Simulation summary

Within GGA-PBEsol, the band of the O-H stretch of OH bonded to Hf and Sn (one mode per cell) at the reacting site after the step Sn-O-H* + HfCl4 → Sn-O-HfCl3* + HCl (earlier: SnCl4 binds at O-H and loses Cl as HCl, then H2O replaces the grafted group's Cl with OH, releasing HCl (three times)) on hydroxylated α-cristobalite SiO$_{2}$(101) (single silanols, 4.9 OH/nm²) (A$_{cell}$ = 1.6 nm²) (remark: not checked against measurements; the product may have lower forms; rough, from few k-points) is found to have an integrated IR absorption intensity per cell, summed over both in-plane polarisations of 100 km/mol.